{"formula": "InPdTb(11-20) slab", "sg": "P-62m", "case": "outermost layer 2 Tb, subsurface In", "xc": "DFT (r2SCAN)", "workfunction [eV]": 3.44}